DFT results

A (100) slab of Au5Ag2Cu [I4/mmm] (t_film = 4.0 Å) was studied in r2SCAN, where its density of states within about 0.2 eV of the Fermi level equals 0.334 states/eV per atom.

A (11-20) slab of Hf2CoCuGe2 [P3m1] (t_film = 8.1 Å) was studied in AM05, where its density of states within about 0.2 eV of the Fermi level equals 0.582 states/eV per atom.